Computed values

With rev-vdW-DF2, we obtain for Sn2HfS2Se4 in #156 a V/N of 24.9 Å3/atom.

Calculations on CdCu2GeS2Te2 in #42 with PBEsol yield a V/N of 23.4 Å3/atom.

Calculations on Ga5FeTa in #123 (biaxial ε∥ = -2.25%, (001) plane) with LDA (remark: doubtful: the k-mesh, or the interpolation on it, may be too coarse) yield an electronic density of states near the Fermi level (within about 0.2 eV) of 0.432 states/eV per atom.

With MS1, we obtain for SnAuCu in #139 (uniaxial strain ∥ [100]: +3.6%) an electronic density of states near the Fermi level (within about 0.2 eV) of 0.302 states/eV per atom.

Calculations on Cr6HfP4 in #187 with HSE06 yield a computed band-gap energy of 0.00 eV.

Calculations on VBaF6 in #148 with LDA+U yield a maximum atom-resolved spin moment of 0.959 μ_B.

With SevenNet-l3i5 (machine-learned potential), we obtain for Mn2AlGa in P4/mmm a shear modulus (VRH average) of 54.91 GPa, a Hill Young's modulus EH of 143.3 GPa, an elastic stiffness coefficient c11 of 190.7 GPa, an elastic stiffness coefficient c12 of 100.6 GPa, an elastic stiffness coefficient c13 of 97.41 GPa and an elastic stiffness coefficient c33 of 141.9 GPa.

Calculations on B20 PtAl in P213 (-1.6% uniaxial strain along [001]) with PET-MAD-S 1.6 (machine-learned potential) yield a V/N of 14.5 Å3/atom.

Calculations on W2TiTa2C5 in R3m with rMS-RPBEl yield a formation energy from the elements of -0.33 eV atom⁻¹.

Calculations on GaB2N2Sb in #42 with TPSS yield an electronic density of states near the Fermi level (within about 0.2 eV) of 0.203 states/eV per atom.

Calculations on CuTiB in #164 with r2SCAN-L yield an electronic density of states near the Fermi level (within about 0.2 eV) of 0.492 states/eV per atom.

With HISS+SOC, we obtain for NaNbSe2 in P-6m2 a computed band-gap energy of 0.93 eV.

Calculations on ZrGeO4 in I41/a (-1.5% biaxial strain in the (001) plane, other dimensions held) with GLLB-SC yield a me* of 0.91 m_e.

Calculations on PbInIO6 in #149 with TASK yield a me* of 0.61 m_e.

With HSE06, we obtain for infinite-layer FeCaO2 in #123 (at 4 GPa) a degree of spin polarisation around EF of 17.84 % and a maximum atom-resolved spin moment of 3.642 μ_B.

Calculations on Y4SiO8 in C2/m with r2SCAN yield an average first-shell bond length around the Y site of 2.264 Å.